{"compound": "Nb3W4Mo", "space_group": "I4/mmm", "system": "at 2.5 GPa", "method": "PET-OMAD-S (machine-learned potential)", "volume [Å³ per atom]": 16.1}
{"compound": "TiRuAl5", "space_group": "#123", "system": "-3% (001) biaxial strain, out-of-plane dimension fixed", "method": "DFT (PBEsol)", "density of states within about 0.2 eV of the Fermi level [states/eV per atom]": 0.371, "energy relative to the unstrained cell [meV/atom]": 26.47, "mean in-plane stress, positive in tension [GPa]": -9.331}
{"compound": "In5GaSb5As", "space_group": "#156", "system": "(0001) biaxial strain, ε = +0.75%", "method": "DFT (r2SCAN)", "energy relative to the unstrained cell [meV/atom]": 1.095, "mean in-plane stress, positive in tension [GPa]": 0.729}
{"compound": "CuGaSiTe4", "space_group": "#82", "method": "PBEsol+D3(BJ)", "shear modulus (Hill average) [GPa]": 23.29, "Young's modulus (Hill average) [GPa]": 59.69, "elastic constant C11 [GPa]": 68.54, "elastic constant C12 [GPa]": 28.54, "elastic constant C13 [GPa]": 38.59}